First-principles data

Calculations on the N_O–N_O center in A-type La₂O₃ (in its lowest form at each charge) with hybrid DFT (HSE06) (remark: not checked against measurements) yield a relaxation volume at charge +2, Fermi level at the top of the valence band of 16.7 Å3 and a relaxation volume in charge state +2 with the Fermi level at the conduction band minimum of 18.3 Å3. Calculations on the reaction Si-H + H2O → Si-OH + H2 of one molecule with one Si-H bond in hydrogenated amorphous silicon carbonitride (SiCN:H) with 21% H (modelled as Si46N32C26H28) (at one 1.46 Å bond picked as typical, with the attacked Si bonded to 1 H and 3 N, and the leaving H to 1 Si) with PBE0-D3(BJ) on r2SCAN+rVV10 geometries (remark: barely checked against measurements; the glass is a bond-switching model; this glass's gap and easiest reactions may be those of defects; probably about 0.2 eV too low, to judge by coupled cluster on molecules) yield a TS energy (relative to the isolated molecule and bare glass) of 1.79 eV. With transition-state theory on r2SCAN-D4//PBE0-D3(BJ) with Lindemann falloff, we obtain for the gas-phase reaction Ni(CH2CHCH2)Cp → NiHCp + CH2CCH2 (remark: the same calculation in ωB97M-V missed its lab check on main-group rates; the saddle lies below the separated products; a bond opens before this saddle, over an unknown barrier; the products need a change of spin) a log10 of the upper-bound rate coefficient in s⁻¹ (300 °C, 100 Pa N₂ buffer gas) of -6.8. With B3LYP-D4/C-PCM, we obtain for the intermediate in the aqueous cleavage of the Si-F bond of SiH2(SiH3)-F (a cluster model of silicon after a halogen's etch) by water (helped by HF) (3 further explicit waters, etchant at 1 mol/L, associative path; at this point: adduct) a r(Si–F_leaving) of 1.709 Å, a silicon–oxygen distance in the new bond of 2.270 Å and an angle between the newly formed bond and the leaving-group bond of 175 °. Calculations on interstitial O in a Mo(110)/m-HfO₂(010)/Mo(110) stack (3.4 Å inside the electrode from interface 1, 9.4×10¹³ per cm²) with DFT (PBEsol) (remark: one site in one model; only its sign was checked against measurements) yield an electron Schottky barrier shift (positive if the effective work function rises) of 0.01 eV. Calculations on the aqueous conversion of H2P2O7²⁻ (singlet, protonated at phosphoryl O ×2) to H2P2O7²⁻ (singlet, closed by a hydrogen bond from an acidic OH to another of its oxygens, protonated at phosphoryl O ×2) (ligand, in any protonation state: pyrophosphate) with ωB97M-V/SMD//B3LYP-D4 with 12 explicit outer waters and a learned potential's vibrations (remark: not checked against measurements; unsure by about 10 kJ/mol) yield a ΔG° at 25 °C of 14.0 kJ mol⁻¹. With rev-vdW-DF2//r2SCAN+rVV10, we obtain for the reaction Hf(NMe2)4 → Hf(NMe2)3* + NMe2* (Hf(NMe2)4 = tetrakis(dimethylamido)hafnium) at a full inhibitor layer of ethanol (bound by EtOH → C2H5O* + ½ H2; 6.7 per nm²), less one molecule per cell, on clean (110) facet of W (1.48 nm² cell) (remark: not checked against measurements; from a constrained structure, not a true saddle; its electronic state is in doubt; the reference layer relaxed to a lower form) a transition-state energy relative to the adsorbed state of 3.09 eV. Calculations on the reaction HF(g) → HF(surface, split or whole) on hydroxylated wurtzite ZnO(0001) carrying 5.6 μ-OH per nm², after 7.4 HF per nm² were adsorbed (1.08 nm² cell) with r2SCAN+rVV10 (remark: not checked against measurements; a rebuilt layer, which a real surface needn't reach; the polar slab has an unscreened field) yield a mean differential reaction energy over the range from zero to this coverage of -1.48 eV and a mean energy change of the reaction on going from 5.6 nm⁻² to this coverage of -0.99 eV.